| crystal | space group | case | method | substitution energy [eV] |
|---|---|---|---|---|
| ZrCo3B2 | R-3m | Nb substituting for Zr (site 1 of 2), 1 in 6 | DFT-PBEsol | 0.54 |